First-principles data

With SevenNet-l3i5 (machine-learned potential), we obtain for Sc5Co4Ni [P4/mmm] (+0.8% uniaxial strain along [100]) (remark: without LO-TO splitting) a highest-frequency Γ mode without LO–TO splitting of 292 cm^-1.